Task: estimate the r2SCAN result for Ti5As3 (P63/mcm).
Answer: volume 15.9 Å³/atom

Q: What does r2SCAN give for SnV2O6 (C2/c)?
A: The computed smallest direct gap is 0.467 eV.

Task: estimate the vdW-DF result for ReW2S6 (Cm) (remark: doubtful: it includes the strain energy of another functional's geometry).
Answer: energy of formation -0.72 eV/atom

Task: estimate the PBEsol result for Si3Sb4 (C2/m) (at 7.5 GPa).
Answer: computed band gap 0.00 eV

Q: What does PBEsol give for GaBSi4Sb2 (I-4)?
A: The density of states within about 0.2 eV of the Fermi level is 0.075 states/eV per atom.

Task: estimate the vdW-DF result for TaPt2Pd (Pmmn).
Answer: volume 16.3 Å³/atom

Task: estimate the optB86b-vdW result for Mn5Fe (Amm2).
Answer: density of states within about 0.2 eV of the Fermi level 1.276 states/eV per atom

Task: estimate the CHGNet 0.3.0+D3(BJ) (machine-learned potential) result for tetragonal tungsten bronze K2LaNb5O15 (P4/mbm) (-3.6% biaxial strain in the (001) plane).
Answer: energy relative to the unstrained cell 35.34 meV/atom and mean in-plane stress, positive in tension -11.35 GPa

Q: What does r2SCAN give for TiMn2Fe5 (I4/mmm) (+1.5% biaxial strain in the (001) plane) (remark: doubtful)?
A: The density of states within about 0.2 eV of the Fermi level is 0.817 states/eV per atom, the spin polarisation near the Fermi level is -52.32 %, the largest spin moment on one atom is 3.641 μB, the energy relative to the unstrained cell is 3.497 meV/atom and the mean in-plane stress, positive in tension is 2.142 GPa.

Task: estimate the PBEsol+DMFT result for Y2Mo2C3 (C2/m).
Answer: largest lasting moment of a d shell in the paramagnet 0.071 μB, largest instantaneous moment of a d shell 1.731 μB and mass enhancement of the quasiparticles 1.052

Task: estimate the mBEEF result for MgMoF6 (P-31c).
Answer: largest spin moment on one atom 1.748 μB

Q: What does PET-OMat-S (machine-learned potential) give for ZrNbN (P4/nmm)?
A: The bulk modulus is 196 GPa.